crystal & case & theory & remark & result \\
\hline
first intermediate in the cleavage of the Si–O bond of the SiO$_{2}$ cluster model Si(OSiH$_{3}$)F$_{2}$-OSiH$_{3}$ by HF in aqueous solution & 3 further explicit waters, etchant at 1 mol/L, associative path; at this point: adduct & ωB97M-V/SMD//B3LYP-D4 & - & WBI(Si–O_leaving) 0.66; central Si atomic charge (IAO) 2.00 e; intrinsic atomic orbital (IAO) charge of the departing oxygen -1.00 e \\
substrate-free Hf$_{0.5}$Zr$_{0.5}$O$_{2}$ film with a thickness of 8 cation layers, cut parallel to the (110) plane of the polar Pca21 crystal & polarization along the c axis, alternating Hf/Zr layers, coverage of 2 H$_{2}$O per 37 Å² on each surface & r²SCAN+rVV10 & not checked against measurements; sensitive to the arrangement of H & interlayer spacing between cation layers 7 and 8 (numbered from the surface with the higher vacuum level) 1.581 Å \\
the gas-phase dissociative ionization e⁻ + GeCl2(NHMe2) → GeCl(NHMe2)⁺ + Cl + 2 e⁻ & - & PBE0-D3(BJ)//ωB97X-D3(BJ) & not checked against measurements & thermodynamic threshold energy at 0 K 10.23 eV \\
HI on the N/Ti-terminated (100) surface of TiN & - & detailed balance with unit sticking on optB88-vdW//rev-vdW-DF2 & the same calculation in rev-vdW-DF2 missed its lab check on binding energies & log10(k$_{d}$/s⁻¹) for desorption at 200 °C 10.5; log10(k$_{d}$/s⁻¹) for desorption at 300 °C 11.2; log10(k$_{d}$/s⁻¹) for desorption at 400 °C 11.6 \\